BaCaVO₄ (barium calcium vanadium oxide) (I4mm, tetragonal), +1.5% isotropic strain within the (100) plane | DFT (PBE) | total magnetic moment per atom 0.1 μ_B/atom
Ge₂Bi₂Te₅ (Cm, monoclinic), under uniaxial strain of +2.25% in the [100] direction, other dimensions fixed | DFT (PBEsol) | strain-induced change in total energy 2.884 meV/atom | σ (uniaxial, tension positive) 1.374 GPa